At the DFT-LDA level, NbAs$_2$ [I4/mmm, No. 139] shows a density of states within about 0.2 eV of the Fermi level of 0.456 states/eV per atom and a mean Fermi velocity of 8.177 10⁵ m/s.
At the vdW-DF2 level, BaSrTiRuO$_6$ [P4mm, No. 99] ((110) in-plane biaxial strain of -1.5%) shows a density of states within about 0.2 eV of the Fermi level of 0.387 states/eV per atom.